Calculated properties

We ran RPBE on r2SCAN+rVV10 geometries on individual Ga atom on a free-standing 1H-MoTe2 membrane with a single-atom Mo vacancy (remark: the same calculation in r2SCAN+rVV10 missed its lab check) and found that its binding energy at the most stable site, relative to the free atom (positive = bound) is 3.02 eV and its most favorable site energy, adatom on the perfect sheet as reference is -2.26 eV.

We ran DD-RSH-CAM on Li_In in ordered In0.5Al0.5P (space group P-4m2, #115) (remark: may be too deep) and found that its 0–0 transition energy for electron capture starting from charge state -1 is 1.67 eV, its reorganisation energy λ for electron capture by a centre of charge -1 is 0.22 eV, its mean phonon energy of the q → q − 1 electron-capture transition with q = -1 is 38 meV, its Huang–Rhys factor (lower bound) for electron capture in the -1 charge state is 5.9, its classical activation energy for non-radiative electron capture by a centre of charge -1 is 2.35 eV and its free-to-bound emission peak (radiative electron capture, initial q = -1) is 1.45 eV.

We ran r2SCAN on Zn substituting for Sc at the Σ5 (310)[001] symmetric tilt grain boundary in L12 Al3Sc (one solute atom per 1.06 nm²) (remark: not checked against measurements) and found that its E_seg at the most stable segregation site, relative to a substitutional site in bulk Al3Sc (negative if bound) is -1.03 eV.

We ran rev-vdW-DF2 on SiH3 adsorbed on Ni/Si-terminated NiSi(111) precovered with 1.9 dmap per nm² (1.54 nm² cell, dmap: 1-dimethylamino-2-propoxide) (remark: the layer has a lower arrangement that the search missed) and found that its nearest-neighbor distance from adsorbate Si to surface Si is 2.35 Å and its Si-H bond length of the adsorbed species is 1.50 Å.

We ran PBEsol on HSE06 geometries on an O vacancy (charge +2; 1.1 Å into the amorphous Al2O3 from the interface at the Ga face (0001) of GaN; nearest its centre are Al at 2.3 Å, Ga at 2.4 Å and O at 2.6 Å) in a stack of Al2O3-covered GaN(0001) (remark: atoms' shifts narrowly missed their lab check; one small model of the interface; the glass has partly ordered; includes a wider rearrangement of the stack) and found that its defect-induced initial-state ΔEB(Al 2p) for one atom at a distance of 2.3 Å from the defect center is 0.51 eV, its defect-induced initial-state ΔEB(Ga 2p) for one atom at a distance of 2.4 Å from the defect center is 1.24 eV, its defect-induced initial-state ΔEB(O 1s) for one atom at a distance of 2.6 Å from the defect center is 0.70 eV, its defect-induced initial-state ΔEB(O 1s) for one atom at a distance of 2.7 Å from the defect center is 0.71 eV, its defect-induced initial-state ΔEB(O 1s) for one atom at a distance of 2.8 Å from the defect center is 0.61 eV and its defect-induced initial-state ΔEB(O 1s) for one atom at a distance of 2.9 Å from the defect center is 0.60 eV.

When Hf0.5Zr0.5O2 in the polar orthorhombic Pca2_1 structure with La replacing 6.25% of the cations and O vacancies on 1.56% (compensating) and 3.12% (uncompensated) of the O sites (stress-free, one Hf15Zr15La2O61 SQS, homogeneous ferroelectric reversal along the tetragonal-mediated path) is calculated with r2SCAN+rVV10 (remark: not checked against measurements; the tetragonal structure is distorted), the polarization reversal barrier is 65.5 meV per formula unit, the E_reversed − E_initial (dopants fixed in place) is 52.0 meV per formula unit and the ferroelectric polarization Ps along c, half of the total reversal 2P_s is 44.2 μC/cm2.

We ran optB88-vdW//rev-vdW-DF2 on the reaction Al(N(CH3)2)3* → Al(N(CH3)2)2* + N(CH3)2* on Al-terminated RuAl(100) precovered with 2.5 (Cp) per nm² (in-plane cell area 1.61 nm²) (remark: the same calculation in rev-vdW-DF2 missed its lab check on clean surfaces' barriers; it binds differently on the clean surface) and found that its transition-state energy relative to that on the clean surface, both referenced to the gas phase is 1.98 eV.

We ran r2SCAN on a Zn atom (neighbours O at 1.94, 2.05 and 2.09 Å; H at 1.54 Å; nearest metal Ga at 2.70 Å; 1.54 Å from the defect) at an O vacancy with one H 2.5 Å away (charge -1; as H on metal; the missing O was bonded to 2 In and 2 Zn; the metals nearest to the vacant site are In at 1.7 Å, Zn at 1.8 Å, In at 2.1 Å, Zn at 2.3 Å and Ga at 3.4 Å) in low-density a-InGaZnO4 model with ρ = 5.24 g·cm⁻³ (remark: not checked against measurements; a learned potential made the glass; it may ionize in a larger cell; metals trap two of the electrons, and in HSE06 such forms are almost never as stable as charge +1; without the cell's charged background, about 0.2 eV higher per unit of positive charge; with the core hole its sign may differ) and found that its initial-state Zn 1s core-level shift (CLS) from the mean Zn binding energy in the defect-free film is -0.10 eV and its Zn 1s BE shift (initial state only, same atom, defective minus pristine) is -0.04 eV.